Within an optimally tuned hybrid (PBE-based, with a spin-orbit correction), CuPO2F2 in Cmcm is found to have a computed optimally tuned hybrid-functional separation between the lowest direct gap and the fundamental gap of 0.12 eV.
Zn3WO6 in R3 was studied in an optimally tuned hybrid (PBE-based, with a spin-orbit correction), where its computed optimally tuned hybrid-functional separation between the lowest direct gap and the fundamental gap equals 0.00 eV.
Within an optimally tuned hybrid (PBE-based, with a spin-orbit correction), HBTeO4 in P1 is found to have a computed optimally tuned hybrid-functional separation between the lowest direct gap and the fundamental gap of 0.24 eV.
Te2SeO7 in Pmn2_1 was studied in an optimally tuned hybrid (PBE-based, with a spin-orbit correction), where its computed optimally tuned hybrid-functional separation between the lowest direct gap and the fundamental gap equals 0.12 eV.
Within an optimally tuned hybrid (PBE-based, with a spin-orbit correction), Bi2Br3Cl3 in P-3 is found to have a computed optimally tuned hybrid-functional separation between the lowest direct gap and the fundamental gap of 0.11 eV.
Within an optimally tuned hybrid (PBE-based, with a spin-orbit correction), Rb7Au3W2O8 in P-3m1 is found to have a computed optimally tuned hybrid-functional separation between the lowest direct gap and the fundamental gap of 0.92 eV.
NbSe2Br2 in C2/m was studied in an optimally tuned hybrid (PBE-based, with a spin-orbit correction), where its computed optimally tuned hybrid-functional separation between the lowest direct gap and the fundamental gap equals 0.07 eV.
Rb3Au3P2 in R-3m was studied in an optimally tuned hybrid (PBE-based, with a spin-orbit correction), where its computed optimally tuned hybrid-functional separation between the lowest direct gap and the fundamental gap equals 0.11 eV.
S3O8 in Cm was studied in an optimally tuned hybrid (PBE-based), where its computed optimally tuned hybrid-functional separation between the lowest direct gap and the fundamental gap equals 0.03 eV, its tuned short-range Fock exchange fraction α equals 37.1 % and its Wannier function spread (tuning orbital) equals 0.99 Å².
Within an optimally tuned hybrid (PBE-based, with a spin-orbit correction), Ca2HfO4 in Pbam is found to have a computed optimally tuned hybrid-functional separation between the lowest direct gap and the fundamental gap of 0.00 eV.
CdSbO2Br in P2_1/m was studied in an optimally tuned hybrid (PBE-based, with a spin-orbit correction), where its computed optimally tuned hybrid-functional separation between the lowest direct gap and the fundamental gap equals 0.32 eV.
3R-copper(I) gallium oxide was studied in an optimally tuned hybrid (PBE-based, with a spin-orbit correction), where its computed optimally tuned hybrid-functional separation between the lowest direct gap and the fundamental gap equals 1.36 eV.